Computed values

At the DFT (PBEsol) level, La2CaNi2 [Cmmm, No. 65] shows a N(E) within ~0.2 eV of EF of 0.899 states/eV per atom, an arithmetic mean of the Voigt and Reuss shear moduli of 15.07 GPa, a Hill Young's modulus EH of 40.42 GPa, a Drude ħω_p (rms average over x, y and z) of 3.755 eV, a ρ × λ (directional average) of 14.48 10⁻¹⁶ Ω m² and a VRH Poisson's ratio of 0.341. At the DFT (r2SCAN) level, NaAgPo [P4/nmm] shows an E_form of -0.51 eV atom⁻¹. At the MACE-MPA-0 (machine-learned potential) level, ordered Cs1.5Rb0.5PdH4 [P-4, No. 81] shows a bulk modulus B of 16 GPa. At the DFT (PBEsol) level, InBNAs [R3m] (+3% shear strain between [1-100] and [0001]) shows a N(E) within ~0.2 eV of EF of 0.043 states/eV per atom, an elastic strain energy of 1.802 meV per atom and a shearing stress (τ) of 1.292 GPa. At the DFT (r2SCAN) level, MoAs2 [C2/m] (on the lattice of TaAs2) shows an average distance from each atom to its closest neighbor of 2.610 Å and a ⟨dNN⟩ (Mo site, 11-fold coordination) of 2.853 Å. According to PET-OMAD-S (machine-learned potential), CaAg4Sb2 [R-3m, No. 166] (remark: without LO-TO splitting) has a top zone-centre optical mode of 170 1/cm. According to optPBE-vdW, BeAt2 [C2/c, No. 15] has a V/N of 39.3 Å^3/atom. According to HSE12, HfCrC [P3m1, No. 156] has a V/N of 14.1 Å^3/atom. At the DFT (PBEsol) level, ordered Mg0.75Cd0.25O [Pmmm, No. 47] (+1.5% [100] uniaxial strain, lateral dimensions fixed) (remark: without LO-TO splitting) shows a top zone-centre optical mode of 551 1/cm. According to DFT (PBEsol), Li3Ta2BiO9 [P-3m1, No. 164] (remark: without LO-TO splitting) has a top zone-centre optical mode of 914 1/cm. At the rev-vdW-DF2 level, 2H-molybdenum(IV) telluride [P63/mmc, No. 194] (uniaxially strained by +2.25% along [1-100]) shows an elastic strain energy of 4.286 meV per atom and a uniaxial stress (tension positive) of 2.393 GPa. At the r2SCAN+SOC level, CaAuZn2Sn [I4mm, No. 107] (fixed CaAuZn2Ge cell) shows a N(E) within ~0.2 eV of EF of 0.352 states/eV per atom.